Computed values

We ran r²SCAN+rVV10 on tetragonal HfO2 (101) covered by hexagonal GaN (10-10), coincidence cell 2 and found that its work of separation is 1.62 J/m², its shortest distance across is 1.92 Å and its interface dipole is 0.190 eV.
When cubic CoSi2 (110) covered by tetragonal Sn (110), coincidence cell 4 is calculated with r²SCAN+rVV10, the work of separation is 1.91 J/m², the shortest distance across is 2.51 Å and the contact potential is -0.468 eV.
We ran r²SCAN+rVV10 on L21 Co2FeSi (110) covered by fcc Pt (110) and found that its work of separation is 4.83 J/m², its shortest distance across is 2.40 Å and its contact potential is 0.476 eV.
When ZrO2 (101) (tetragonal zirconia type) with a Sn (100) overlayer is calculated with r²SCAN+rVV10 (remark: this method failed a lab check: a work of adhesion's change between two substrates), the work of separation is 0.530 J/m², the work of adhesion (at most twice the metal's surface energy) is 0.526 J/m² and the contact angle is 96.6 degrees.
When Fm-3m Al(111) on Im-3m W(111), fit 4 is calculated with r²SCAN+rVV10, the work of separation is 4.51 J/m², the shortest distance across is 2.52 Å and the contact potential is -0.0319 eV.
We ran r²SCAN+rVV10 on cubic SiC2N4 (100) covered by tetragonal TaTe4 (100) (remark: this method failed a lab check: work of separation) and found that its work of separation is 0.530 J/m².
When rock salt-structured ZrN (110) with an Ag (001) overlayer is calculated with r²SCAN+rVV10, the work of separation is 2.08 J/m², the work of adhesion (at most twice the metal's surface energy) is 2.08 J/m², the contact angle is 52.8 degrees and the spacing is 2.42 Å.
We ran r²SCAN+rVV10 on hexagonal Mg (0001) covered by tetragonal NbP (103) and found that its work of separation is 1.72 J/m², its shortest distance across is 2.45 Å and its contact potential is 1.11 eV.
When cubic PbSe (100) covered by orthorhombic BaZnF4 (010) is calculated with r²SCAN+rVV10, the work of separation is 0.506 J/m², the shortest distance across is 2.54 Å and the interface dipole is -0.411 eV.
When Immm V3B4(001) on P-4m2 InGaAs2(001) [zincblende (100)] is calculated with r²SCAN+rVV10 (remark: this method failed a lab check: work of separation), the work of separation is 2.54 J/m².
When α-Po (110) covered by cubic Pd3Sn (110) is calculated with r²SCAN+rVV10, the work of separation is 2.21 J/m², the shortest distance across is 2.74 Å and the contact potential is -0.267 eV.
When tetragonal CuAlSe2 (110) covered by hexagonal LiO (11-20), coincidence cell 2 is calculated with r²SCAN+rVV10, the work of separation is 1.12 J/m², the shortest distance across is 1.70 Å and the interface dipole is -0.530 eV.
When tetragonal InGaP2 (100) [zincblende (110)] covered by tetragonal Ga2AsP (100) [zincblende (110)] is calculated with r²SCAN+rVV10, the work of separation is 1.94 J/m², the shortest distance across is 2.36 Å and the interface dipole is -0.115 eV.
When scheelite-type HfGeO4 (001) covered by tetragonal SnO2 (100) is calculated with r²SCAN+rVV10, the work of separation is 0.763 J/m², the shortest distance across is 1.79 Å and the interface dipole is 0.683 eV.
When Cmc21 MoP2(111) on Fm-3m Cu(111), fit 2 is calculated with r²SCAN+rVV10, the work of separation is 2.74 J/m², the shortest distance across is 2.26 Å and the contact potential is -0.156 eV.
We ran r²SCAN+rVV10 on P21/c Pd7Se2(100) on R-3 NaBiO3(0001) (remark: this method failed a lab check: work of separation) and found that its work of separation is 0.720 J/m².